BEEF-vdW on rev-vdW-DF2 geometries predicts that an ordered monolayer of the carboxylic acid C13H26O2 (R-COOH → RCOO* + ½ H2, R = dodecyl) on bare WC(0001), ending in W (remark: not checked against measurements; a small difference, which magnifies errors; at one density or more, a carboxylate has bent over, and binds through its carbon too) has a differential reaction energy per molecule from 3.90 to 4.55 molecules/nm² (negative = favorable) of -1.2 eV and a differential reaction energy per molecule from 4.55 to 5.47 molecules/nm² (negative = favorable) of -2.3 eV.
DFT-HSE06 gives Hf on Ga's site in zinc-blende GaP (F-43m) (charge -1, spin 1, about C3v symmetry, nucleus: Ga with 4 P at 2.34 to 2.37 Å, 3.89 Å from the atom with the most spin, mean of 6 alike) (remark: the isotropic part lacks core polarization) an isotropic hyperfine parameter a(⁶⁹Ga) of 156 MHz and a dipolar hyperfine coupling T(⁶⁹Ga) (A∥ = A_iso + 2T) of 2.23 MHz.
ωB97M-V/SMD//B3LYP-D4 gives cleavage of the Si-N bond of Si(NHSiH₃)₂F-NHSiH₃, a cluster model of Si3N4, by ethanoic acid in aqueous solution (3 further explicit waters, etchant at 1 mol/L, an alternative to the lowest path found, associative path) (remark: this method missed its lab check; ωB97M-V's Si-N barriers are far below those from measured etch rates) a free energy of activation ΔG_act (25 °C, max. rise from reactants or any prior minimum) of 57.4 kJ mol⁻¹.
LAK on r2SCAN geometries predicts that an O atom (bonded to 4 In at 2.15 to 2.24 Å) in a-In–Ga–Zn–O with cation ratio In:Ga:Zn = 10:1:1 (defect-free, quenched sample 7) (remark: such values missed their lab check; a learned potential made the glass) has a ¹⁷O QCC (C_Q) of 1.36 MHz.
DFT-r2SCAN predicts that cubic BaF₂ (barium fluoride) (Fm-3m, #225) (fluorite-type structure, in tension along [100], other stresses relaxed) has a [010] lateral strain at a longitudinal tensile strain of 1% of -0.3 %, a [010] lateral strain at a longitudinal tensile strain of 2.5% of -0.8 %, a [010] lateral strain at a longitudinal tensile strain of 5% of -1.6 %, a [010] lateral strain at a longitudinal tensile strain of 7.5% of -2.3 %, a [010] lateral strain at a longitudinal tensile strain of 10% of -3.0 % and a [010] lateral strain at a longitudinal tensile strain of 12.5% of -3.6 %.
transition-state theory on RPBE gives a single Ta adatom on Al(111) under 3% of biaxial tension (remark: not checked against measurements; the prefactor is assumed, and may be tenfold off) a per-path rate constant for hopping in the lowest-barrier direction at 25 °C of 140000 s⁻¹, a per-path rate constant for hopping in the lowest-barrier direction at 100 °C of 5.9e+06 s⁻¹, a per-path rate constant for hopping in the lowest-barrier direction at 250 °C of 4.7e+08 s⁻¹ and a per-path rate constant for hopping in the lowest-barrier direction at 400 °C of 5.7e+09 s⁻¹.
DFT-HSE06 predicts that a Ti substitutional on Si next to N at an interstitial site in 4H-silicon carbide (4H polytype, charge +2, spin 1/2, on the quasi-cubic site of Si, about Cs symmetry, nucleus: Si with 1 N at 1.83 Å and 3 C at 1.83 to 1.88 Å, 1.83 Å from the atom with the most spin) has a net unpaired spin inside the atomic Voronoi polyhedron of -0.001 electrons, a Ns↑ − Ns↓ in the atom's PAW sphere of -0.001 electrons, a p-projected spin magnetization within the atom's PAW sphere of -0.004 electrons and an atomic d spin population ρd (PAW sphere) of 0.004 electrons.
LAK on r2SCAN geometries gives an In atom (bonded to 6 O at 2.13 to 2.35 Å) in amorphous In-Ga mixed oxide with a molar In-to-Ga ratio of 3:1 (defect-free, quenched sample 8) (remark: such values missed their lab check, which had only other elements; a learned potential made the glass) a ¹¹⁵In C_Q of 144 MHz.